formula; symmetry; case; method; remark; result
HZO (HfZrO4); Pc, No. 7; La_Hf-Y_Hf, polar orthorhombic, layer-by-layer Hf/Zr ordering on (001), defect charge 0; r²SCAN; such values missed their lab check; "O 1s binding energy shift relative to defect-free bulk in the initial-state approximation (single atom 4.1 Å from the defect centre) -0.15 eV; O 1s binding energy shift relative to defect-free bulk in the initial-state approximation (single atom 4.2 Å from the defect centre) -0.32 eV; O 1s binding energy shift relative to defect-free bulk in the initial-state approximation (single atom 5.4 Å from the defect centre) 0.29 eV; O 1s binding energy shift relative to defect-free bulk in the initial-state approximation (single atom 6.5 Å from the defect centre) 0.27 eV"
a-In-Ga-O (cation ratio In:Ga = 3:1); -; O atom (bonded to 2 In and 2 Ga at 1.84 to 2.36 Å), melt-quench model no. 6, without defects; LAK on r²SCAN geometries; "such values missed their lab check; a learned potential made the glass"; ¹⁷O quadrupole coupling constant (C_Q) -2.44 MHz
gas-phase dissociation NbCl5(NCMe) → NbCl4(NCMe) + Cl; -; NCMe: acetonitrile; ωB97M-V//ωB97X-D3(BJ); not checked against measurements; 0 K bond dissociation energy 2.69 eV
tetragonal GaAlSb2; P-4m2, No. 115; Ir_Al, chemically ordered alloy; r²SCAN+rVV10; this charge state isn't settled; "QTAIM charge of the Ir atom with the defect in the 0 charge state -0.72 e; QTAIM charge of the Ir atom with the defect in the -1 charge state -0.78 e"
a-Ga-Zn-O (cation ratio Ga:Zn = 1:1); -; "H atom (neighbours Ga at 1.54 Å (which has 3 O); nearest O at 2.24 and 2.56 Å) at interstitial H (charge -1; as H on metal; nearest metals Ga at 1.5 Å, Zn at 2.8 Å, Zn at 2.9 Å, Ga at 3.1 Å and Ga at 3.2 Å)"; r²SCAN; "such values missed their lab check, which had only other elements; a learned potential made the glass; usually not the lowest form at this charge"; "²H quadrupolar coupling constant (C_Q) 0.073 MHz; EFG tensor asymmetry 0.05"
a-Ga-Zn-O (cation ratio Ga:Zn = 1:2); -; "Ga atom (neighbours O at 1.86, 1.89, 2.07 and 2.10 Å; H at 1.67 Å; nearest metal Zn at 2.83 Å; 1.67 Å from the defect) at an O vacancy holding one H (charge +1; as H on metal; the missing O was bonded to 1 Ga and 3 Zn; nearest metals Ga at 1.9 Å, Zn at 2.0 Å, Zn at 2.5 Å, Zn at 2.6 Å and Zn at 3.5 Å)"; r²SCAN; "such values missed their lab check; a learned potential made the glass"; "C_Q(⁷¹Ga) 13.2 MHz; EFG tensor asymmetry 0.82"
amorphous mixed oxide of indium, gallium and zinc in the atomic proportions 3:1:1; -; "O atom (bonded to 3 In and 1 Zn; 2.91 Å from the defect) at an O vacancy holding one H (charge -1; as H on metal; the missing O was bonded to 2 In and 2 Zn; nearest metals Zn at 1.9 Å, In at 2.2 Å, In at 2.3 Å, Zn at 2.3 Å and Zn at 3.0 Å)"; LAK on r²SCAN geometries; "such values missed their lab check; a learned potential made the glass; it may ionize in a larger cell; metals trap two of the electrons, and in HSE06 such forms are almost never as stable as charge +1"; ¹⁷O quadrupole coupling constant (C_Q) 2.21 MHz
slab of Ge(111) whose top-layer atoms are each capped with one H; -; "etch step (*Ge)Ge(OH)3 + HF(g) → *GeH + GeF(OH)3(g) (HF breaking the last Ge-Ge back bond; once the site has reacted with 2 H2O), 1.25 nm² surface cell"; r²SCAN+rVV10; -; "zero-point vibrational energy (ZPVE) correction to the barrier height from the adsorbed state -0.14 eV; zero-point energy difference, transition state minus isolated reactants -0.05 eV; ΔZPE for reactant adsorption 0.1 eV"
N transport along the Σ11 (113)/[1-10] symmetric tilt grain boundary in face-centred cubic Ir; -; -; r²SCAN; this method missed its lab check; E_seg relative to the most stable bulk Ir site (negative = bound) -0.50 eV
the gas-phase dissociation Te(OH)(OtBu) → Te(OtBu) + OH; -; -; ωB97M-V//ωB97X-D3(BJ); not checked against measurements; 0 K bond dissociation energy 2.83 eV
gas-phase dissociative electron attachment e⁻ + Ti(OMe)3(OSiMe3) → Ti(OMe)3⁻ + OSiMe3; -; -; B2GP-PLYP-D3(BJ)//ωB97X-D3(BJ); not checked against measurements; reaction threshold energy from thermochemistry at 0 K 5.06 eV
monoclinic hafnia; P21/c, No. 14; C_O-Ca_Hf, energetically preferred configuration in each charge state; HSE06; "the supercell may bias an open shell's anisotropy; not checked against measurements"; "change in defect formation energy at -1.5% volumetric strain under hydrostatic deformation, charge state -1, Fermi level at the VBM 217 meV; change in defect formation energy at +1.5% volumetric strain under hydrostatic deformation, charge state -1, Fermi level at the VBM -197 meV; ΔE_form (-2% biaxial strain, (001) plane, q = -1, E_F at VBM) 622 meV; ΔE_form (+2% biaxial strain, (001) plane, q = -1, E_F at VBM) -601 meV; ΔE_f (q = -1, E_F = E_VBM) at -1% strain under uniaxial stress along [100] 149 meV; ΔE_f (q = -1, E_F = E_VBM) at +1% strain under uniaxial stress along [100] -155 meV"
interstitial F at the coincidence interface of IrAl(110) with Ta-terminated WC-type TaN(0001); -; one solute per 1.14 nm² of interface, lattice-matched at 9:16 surface cells with a 5.9° twist, mismatch strain of -0.4% and -4.2% taken up by TaN; r²SCAN; "not checked against measurements; an idealized interface, with no sites tried inside the TaN; the host has moments that may be an artifact; the conductor would break within itself first"; ΔE_FS of an interstitial solute, bulk IrAl site to TaN fracture surface (negative if bound) -6.88 eV
bilayer of H-WSeTe (Se-W-Te from the bottom) on H-WSeTe (Te-W-Se from the bottom) midway between AbA BcB and AbA CaC stacking; -; sites labeled bottom to top, uppercase for anions and lowercase for cations; rev-vdW-DF2; "not checked against measurements; sensitive to the choice of valence shells"; "total energy referenced to the AbA BcB-stacked structure 19.62 meV per unit cell; interlayer distance between facing atomic planes 3.224 Å"
wurtzite AlN with Y on 8.33% of the cation sites; -; (0001) film at +1% biaxial strain, one quasi-random Al44Y4N48 cell, uniform polarization reversal through the layered hexagonal structure; r²SCAN+rVV10; -; "half of the polarisation reversal 2P_s along the c-axis 121.8 μC/cm²; mean anion displacement relative to the cations 1.117 Å; path-averaged effective charge of an anion -3.00 e"
Si(111) slab with I surface coverage of 1.3 atoms per square nanometre, built from the bare (2×2) surface with adatoms and rest atoms; -; removal of one surface atom as SiI(g), 1.53 nm² surface cell; rev-vdW-DF2//r²SCAN+rVV10; "not checked against measurements; a rebuilt layer, which a real surface needn't reach; an upper bound; its electronic state is in doubt"; removal energy of the most easily removed site found, with surface species providing any ligands 6.03 eV
otherwise bare GaAs(110); -; reaction CH3* + H* → CH4(g) (recombinative desorption) at two bonded surface atoms (Ga-CH3 and N-H), 1.35 nm² surface cell; r²SCAN+rVV10; this method missed its lab check on barriers; "ΔE‡ 2.02 eV; reverse barrier from the adsorbed products 1.31 eV"
regular C-C bond plus H near the SiO2-on-4H-SiC interface, polar faces, model 4; -; d = 1.1 Å into 4H-SiC, interface 1: SiO2/Si-face 4H-SiC(0001); HSE06; "one site in one model; this method missed its lab check"; isotropic C-13 hyperfine coupling of the atom with the most spin at charge state 0 97.9 MHz
LiNbO3-type lithium tantalate; -; vanadium-on-tantalum substitution, μ_i = μ_i(pure element) for every species; HSE06; "a hybrid suits this metal reservoir poorly; not checked against measurements"; "E_form at the VBM (q = -1) 5.61 eV; E_form at the VBM (q = -2) 9.06 eV; E_form at the VBM (q = -3) 13.87 eV"
SiO2(101) (α-cristobalite, 4.9 single silanols/nm²); -; "band of the Si-O stretch of OH bonded to Si (the lower in wavenumber of 2 such; 3 modes per cell) at the reacting site after the step Ge-O-H* + HfCl4 → Ge-O-HfCl3* + HCl (earlier: GeCl4 binds at O-H and loses Cl as HCl, then H2O replaces the grafted group's Cl with OH, releasing HCl (three times)), cell area 1.6 nm²"; PBEsol; the product may have lower forms; mean length of the bonds involved in the stretch 1.635 Å
Ia-3 In2O3 with 9.5×10²⁰ P atoms/cm³ occupying 3.12% of the In positions; -; neutral dopant in a periodic supercell, site coordinated by 6 O, undoped r2SCAN lattice parameters, site symmetry 2, without SOC; LAK on r²SCAN geometries; the same calculation in HSE06 missed its lab check; calculated change in the gap between the host-like VBM and CBM on doping -0.071 eV
reaction Cu(dmap)2* → Cu(dmap)* + dmap* on Al/Cu-terminated θ-CuAl2(101); -; dmap: 1-dimethylamino-2-propoxide; rev-vdW-DF2; "this method puts whole depositions too far uphill; a bond is so stretched that an adsorbate may be little more than its pieces"; energy of reaction with all species adsorbed separately -1.47 eV
the reaction Ni(CH2CHCH2)2* + H* → Ni(CH2CHCH2)* + CH3CHCH2* on Ni-terminated δ-Ni2Si(100) (axes b < a < c); -; -; r²SCAN+rVV10//rev-vdW-DF2; this method puts whole depositions too far uphill; energy of reaction with all species adsorbed separately -0.59 eV
ferroelectric Pca2_1 Hf0.5Zr0.5O2(001) film sandwiched between Ni(110) electrodes under short-circuit conditions; -; monodomain ordered-alloy ferroelectric 8 cation layers thick, fcc Ni constrained to its in-plane lattice, abrupt interfaces, polarization with respect to Fm-3m fluorite; PBEsol on r²SCAN+rVV10 geometries; not checked against measurements; E_z in the film (+z along the out-of-plane polarization) 5.0 MV/cm